reaction MoCp(CO)2* → MoCp(CO)* + CO* on Mo(111) by harmonic transition-state theory on RPBE//rev-vdW-DF2 (remark: an adsorbate's ring lies on the surface, and has nearly left its metal; the saddle has no imaginary mode on a rigid slab) -> lg(k_rev/s⁻¹) at 300 °C, site-normalised, unit coverages 8.0
Si(111) with a monolayer of H (one on each outermost Si atom), etch step (*Si)2SiI2 + I2(g) → (*Si)SiI3 + *SiI (I2 breaking the Si-Si back bond; once the site has reacted with 1 HI), A_cell = 1.15 nm² by HSE06-D3(BJ)//r2SCAN+rVV10 with a ωB97M-V cluster correction (remark: not checked against measurements; a ligand bridges two atoms, which the equation doesn't show; other bonds change too) -> product energy minus the sum of the isolated reactant energies 1.18 eV
amorphous In-Ga-Zn oxide (In:Ga:Zn = 3:1:2), In atom (bonded to 6 O; 3.34 Å from the defect) at an O vacancy with one H 2.3 Å away (charge -1; as H on metal; the missing O was bonded to 3 In and 1 Ga; the metals nearest to the vacant site are Ga at 1.8 Å, In at 2.1 Å, In at 2.3 Å, In at 2.7 Å and Zn at 3.0 Å) by LAK on r2SCAN geometries (remark: such values missed their lab check, which had only other elements; a learned potential made the glass; the structure isn't a minimum in HSE06; it may ionize in a larger cell; metals trap two of the electrons, and in HSE06 such forms are almost never as stable as charge +1) -> nuclear quadrupole interaction constant C_Q(¹¹⁵In) -308 MHz
Ta2C (P-3m1), vacancy-mediated La diffusion, replacing tantalum, with a tantalum-site vacancy as its partner by RPBE on r2SCAN geometries (remark: not checked against measurements; activation energies built on it missed their lab check) -> barrier to migration parallel to the (001) plane 4.75 eV, upper-bound activation energy for migration in three dimensions 6.77 eV, highest saddle-point energy for solute jumps, relative to the most stable solute–vacancy pair 4.75 eV